amorphous InGaZnO4 (cooled at 3 K/ps), O atom (bonded to 2 In, 1 Ga and 1 Zn at 1.83 to 2.26 Å), defect-free, quenched sample 2 by r²SCAN with semicore states (remark: such values missed their lab check; a learned potential made the glass) -> ¹⁷O quadrupole coupling constant (C_Q) 3.87 MHz